DFT results

Q: What does r2SCAN+rVV10 give for monoclinic Ga2ZrBr6 [P2_1/c, No. 14]?
A: The ΔE(VB1–VB2) is 0.00 eV.